First-principles data

We ran MACE-MPA-0 (machine-learned potential) on K2BiSbO6 (R3, no. 146) and found that its mean atomic volume is 16.9 Å^3/atom.